surface-fluorinated (-111)-oriented monoclinic HfO2 (fluorine areal density 18.3 nm⁻²), surface F atom (bonded to Hf, and to Zr of the adsorbate; 0.1 Å below the adsorbate-free surface's top heavy atom) beside intact adsorbed ZrCl4, at a coverage of 0.76/nm²; PBEsol ΔSCF on r2SCAN+rVV10 geometries (remark: its lab check passed, but had no case like this; the surface is metastable, as it has a lower form; partly dissociated, with a bond stretched by over 18%); core-level F 1s binding energy (from the vacuum level of the adsorbate-free surface, calibrated to one measured line): 692.26 eV